| Compound | Case | Functional | Remark | Result |
|---|---|---|---|---|
| a-InGaZnO$_4$ (cooling rate 270 K/ps) | O atom (bonded to 1 In, 2 Ga and 1 Zn; 2.69 Å from the defect) at interstitial H (charge -1; as a hydroxyl; nearest metals Ga at 2.5 Å, Ga at 2.6 Å, Zn at 2.6 Å, In at 2.7 Å and Ga at 2.8 Å) | r2SCAN meta-GGA | not checked against measurements; a learned potential made the glass; it may ionize in a larger cell; metals trap two of the electrons, and in HSE06 such forms are almost never as stable as charge +1; includes a lasting rearrangement of the glass; without the cell's charged background, about 0.2 eV higher per unit of positive charge; with the core hole its sign may differ | initial-state O 1s binding-energy shift (relative to its element's mean in the defect-free film) 0.33 eV; initial-state O 1s binding-energy shift (relative to the same atom without the defect) 0.00 eV |
| Mo(NH)(OH)Cl adsorbed on Mo/N-terminated β-Mo2N(001) | - | r²SCAN+rVV10//rev-vdW-DF2 | the same calculation in rev-vdW-DF2 missed its lab check | formation energy (against Mo(s), HCl(g), NH3(g), H2O(g) and H2(g)) -3.23 eV |